r²SCAN+rVV10 predicts that Pb$_2$CaO$_2$Cl$_2$ in C2/m has a hole mass (at 13° from the normal to the ab plane) of 1.7 m_e, a hole mass (along b) of 7.9 m_e and a hole mass (at 13° from a) of 13 m_e. r²SCAN gives Sr6AlIr2O12 in C2/m a field gradient Vzz (Al) of -1.84 ×10²¹ V/m², a field gradient's asymmetry (Al) of 0.03, a quadrupole coupling size (Al) of 6.52 MHz and a highest NQR line (Al) of 1.96 MHz. r²SCAN + SOC predicts that NaGa(NH2)4 in P21/c has a valence spin splitting of 0.00 meV, a valence spin splitting coefficient α of 0.00 eV Å, a conduction spin splitting of 0.00 meV and a conduction spin splitting coefficient α of 0.00 eV Å. r²SCAN predicts that CaFe$_3$N$_3$ (calcium iron nitride) in P2$_1$/m has a Curie Weiss temperature of -1040 K.